Simulation summary

- GaRuMg [#63]: HSEsol lowest zone-center optical phonon frequency (negative if imaginary) 100.6 cm^-1
- ZnMgSSe [#25], at 2 GPa: GGA-PBEsol lowest zone-center optical phonon frequency (negative if imaginary) 67.77 cm^-1, average lattice thermal conductivity at 300 K 12.86 W/m-K, direction-averaged lattice contribution to the thermal conductivity at 300 K with every element isotopically pure 13.49 W/m-K